## MoH2(EtCp)2 adsorbed on Mo(110) precovered with 9.1 CO per nm², 1.75 nm² cell
optB88-vdW//rev-vdW-DF2 results
remark: the same calculation in rev-vdW-DF2 missed its lab check on clean surfaces; an adsorbate's ring lies on the surface, and has nearly left its metal; an adsorbed state may be short-lived; it may split as it lands
change in adsorption energy from the clean surface (positive if weaker): 1.66 eV